{"formula": "NbB2", "sg": "P-3m1", "case": "V substituting for Nb, 1 in 18", "xc": "r²SCAN+SOC", "energy of substitution [eV]": 0.23}
{"formula": "Sn3TaS8", "sg": "P2/m, #10", "case": "phosphorus on the sulfur site (P_S) (site 1 of 4), 1-in-16 replacement", "xc": "r²SCAN-L", "remark": "doubtful: it includes the strain energy of another functional's geometry", "energy of substitution [eV]": 2.06}
{"formula": "Al3Ru", "sg": "P42/mnm, #136", "case": "indium on the aluminum site (In_Al) (9-fold site), 1-in-24 replacement", "xc": "PET-OMat-S (machine-learned potential)", "energy of substitution [eV]": 0.75}
{"formula": "Y2Ni12P7", "sg": "P-6", "case": "Cl substituting for P (3-fold site), 1 in 14", "xc": "PET-OMat-S (machine-learned potential)", "energy of substitution [eV]": 0.99}
{"formula": "sphalerite (ZnS)", "case": "silicon on the sulfur site (Si_S), 1-in-16 replacement", "xc": "DFT-LDA", "remark": "doubtful: it includes the strain energy of another functional's geometry", "energy of substitution [eV]": 5.07}
{"formula": "MgRh2Zn3Si2", "sg": "P3m1", "case": "Bi substituting for Si (site 1 of 2), 1 in 8", "xc": "DFT-LDA", "remark": "doubtful: it includes the strain energy of another functional's geometry", "energy of substitution [eV]": 2.29}
{"formula": "Al3Pd4Hf", "sg": "R-3m, #166", "case": "niobium on the hafnium site (Nb_Hf), 1-in-4 replacement", "xc": "HSE06 hybrid DFT", "energy of substitution [eV]": 1.38}
{"formula": "Pd3MgO6", "sg": "Cmmm, #65", "case": "iridium on the palladium site (Ir_Pd) (6-fold site), 1-in-12 replacement", "xc": "MACE-MPA-0+D3(BJ) (machine-learned potential)", "energy of substitution [eV]": -0.99}
{"formula": "Zn4AgAu5", "sg": "P4/mmm, #123", "case": "tin on the zinc site (Sn_Zn) (8-fold site), 1-in-16 replacement", "xc": "r²SCAN+rVV10", "remark": "doubtful", "energy of substitution [eV]": 1.11}
{"formula": "Sn2NbZrS8", "sg": "Pm, #6", "case": "indium on the tin site (In_Sn) (site 2 of 2), 1-in-8 replacement", "xc": "rVV10", "energy of substitution [eV]": -0.09}
{"formula": "Zn4Cu2La", "sg": "I4/mmm, #139", "case": "yttrium on the lanthanum site (Y_La), 1-in-4 replacement", "xc": "HSE06 hybrid DFT", "energy of substitution [eV]": -0.10}
{"formula": "Cu2Ca2Sr", "sg": "P4/mbm, #127", "case": "lanthanum on the strontium site (La_Sr), 1-in-6 replacement", "xc": "r2SCAN meta-GGA", "energy of substitution [eV]": -0.23}
{"formula": "Sc4BiTe2Se", "sg": "P2/m", "case": "I substituting for Se, 1 in 4", "xc": "DFT-LDA", "remark": "doubtful: it includes the strain energy of another functional's geometry", "energy of substitution [eV]": 1.60}
{"formula": "Sn5S6Se4", "sg": "Cm", "case": "Cl substituting for Se (site 3 of 4), 1 in 8", "xc": "SCAN+rVV10", "remark": "doubtful: it includes the strain energy of another functional's geometry", "energy of substitution [eV]": -0.73}
{"formula": "NbInO4", "sg": "C2/m, #12", "case": "lutetium on the indium site (Lu_In), 1-in-6 replacement", "xc": "HSE06 hybrid DFT", "remark": "doubtful: it includes the strain energy of another functional's geometry", "energy of substitution [eV]": -5.29}
{"formula": "Ti5NbC6", "sg": "P2/m, #10", "case": "nitrogen on the carbon site (N_C) (site 2 of 4), 1-in-24 replacement", "xc": "r2SCAN meta-GGA", "energy of substitution [eV]": -1.99}
{"formula": "CoHfGe", "sg": "P4/nmm, #129", "case": "silicon on the germanium site (Si_Ge), 1-in-8 replacement", "xc": "BEEF-vdW", "energy of substitution [eV]": -0.59}
{"formula": "SnPtLa", "sg": "P31m, #157", "case": "aluminum on the tin site (Al_Sn), 1-in-9 replacement", "xc": "optB88-vdW", "remark": "doubtful: it includes the strain energy of another functional's geometry", "energy of substitution [eV]": -0.26}
{"formula": "InPd4Sr", "sg": "F-43m, #216", "case": "copper on the palladium site (Cu_Pd), 1-in-16 replacement", "xc": "DFT-LDA", "remark": "doubtful: it includes the strain energy of another functional's geometry", "energy of substitution [eV]": 0.38}
{"formula": "MoTi2", "sg": "I4/mmm, #139", "case": "zirconium on the titanium site (Zr_Ti), 1-in-18 replacement", "xc": "DFT (PBEsol)", "energy of substitution [eV]": 0.20}
{"formula": "CoRh5La8", "sg": "I-4, #82", "case": "manganese on the rhodium site (Mn_Rh) (site 1 of 2), 1-in-10 replacement", "xc": "HSE06 hybrid DFT", "remark": "doubtful: the cells may be in different spin or electronic states, so their differences needn't come from the stated change", "energy of substitution [eV]": 1.59}
{"formula": "Nb2C", "sg": "Pnma", "case": "Ta substituting for Nb (site 2 of 2), 1 in 16", "xc": "OFR2", "remark": "doubtful: it includes the strain energy of another functional's geometry", "energy of substitution [eV]": -0.07}
{"formula": "chalcopyrite ZnSiP2", "case": "bromine on the phosphorus site (Br_P), 1-in-16 replacement", "xc": "PET-OMAD-S (machine-learned potential)", "energy of substitution [eV]": 1.69}
{"formula": "CoPdO2 delafossite", "case": "carbon on the oxygen site (C_O), 1-in-14 replacement", "xc": "HSE06 hybrid DFT", "energy of substitution [eV]": 5.56}